We ran transition-state theory on r²SCAN+rVV10 on the reaction [C8H17O3P]H* + Ru(EtCp)2 → [C8H17O3P]Ru(EtCp)* + EtCpH (Ru(EtCp)2 = bis(ethylcyclopentadienyl)ruthenium) at a full inhibitor layer of octylphosphonic acid (bound by OctPO3H2 + OH* → PC8H18O3* + H2O; 0.7 per nm²) on amorphous SiO$_2$ with a methylated surface, used as a model of SiOCH, having 2.8 Si-CH$_3$ and 1.4 OH per square nanometer (lateral cell area 1.45 nm², under 10 Pa of gas) (remark: not checked against measurements; an unconfirmed saddle; one patch of a glass that a learned potential made; the slab may have a lower form; with estimated vibrations) and found that its Arrhenius E$_a$ of the reaction from the adsorbed state at 250 °C is 1.96 eV, its log₁₀ of the Arrhenius prefactor for the surface reaction starting from the adsorbed state, in s⁻¹, at 250 °C is 13.2, its base-10 logarithm of the unimolecular rate constant from the adsorbed state in s⁻¹ at 250 °C is -5.7, its log10 of the reverse rate constant in s⁻¹ at 250 °C is 5.2 and its log10 of the site-normalised forward rate (s⁻¹) at 250 °C, reverse step neglected is -12.2.
We ran transition-state theory on r²SCAN+rVV10 on the reaction Si-H* + HfCpCl3 → Si-Cl* + HfH(C5H5)Cl2 (HfCpCl3 = trichloro(cyclopentadienyl)hafnium) on Si(100)-(2×1), with one H on each dimer atom (1.18 nm² cell, gas at 10 Pa) (remark: this method missed its lab check on sticking probabilities) and found that its Arrhenius E$_a$ of the reaction from the adsorbed state at 250 °C is 1.17 eV, its log₁₀ of the Arrhenius prefactor for the surface reaction starting from the adsorbed state, in s⁻¹, at 250 °C is 11.9, its base-10 logarithm of the unimolecular rate constant from the adsorbed state in s⁻¹ at 250 °C is 0.5, its log10 of the reverse rate constant in s⁻¹ at 250 °C is 9.8 and its log10 of the fraction of impinging molecules that react at 250 °C is -13.5.
When the reaction O-H* + Hf(OtBu)4 → O-Hf(OtBu)3* + tBuOH (Hf(OtBu)4 = tetrakis(tert-butoxo)hafnium) at a full inhibitor layer of aniline (bound by aniline + OH* → C6H6N* + H2O; 4.2 per nm²), less one molecule per cell, on amorphous HfO$_2$ with 6.7 OH/nm² (lateral cell area 1.19 nm², under 10 Pa of gas) is calculated with transition-state theory on HSE06-D3(BJ)//r²SCAN+rVV10 (remark: not checked against measurements; a surface atom is drawn up, over an unknown barrier; an unconfirmed saddle; crowded by its periodic images; one patch of a glass that a learned potential made; with estimated vibrations), the Arrhenius E$_a$ of the reaction from the adsorbed state at 250 °C is 1.60 eV and the base-10 logarithm of the unimolecular rate constant from the adsorbed state in s⁻¹ at 250 °C is -4.6.
We ran transition-state theory on r²SCAN+rVV10 on the reaction Mo(cht)(CO)3 → Mo(cht)(CO)2* + CO* (Mo(cht)(CO)3 = tricarbonyl(cycloheptatriene)molybdenum) at a full inhibitor layer of 3-hexyne (bound by hexyne → C6H9* + ½ H2; 3.4 per nm²) on bare W(110) (1.48 nm² cell, gas at 10 Pa) (remark: not checked against measurements; an unconfirmed saddle; with estimated vibrations) and found that its Arrhenius E$_a$ of the reaction from the adsorbed state at 250 °C is 1.66 eV, its log₁₀ of the Arrhenius prefactor for the surface reaction starting from the adsorbed state, in s⁻¹, at 250 °C is 9.7, its base-10 logarithm of the unimolecular rate constant from the adsorbed state in s⁻¹ at 250 °C is -6.3 and its log10 of the site-normalised forward rate (s⁻¹) at 250 °C, reverse step neglected is -15.2.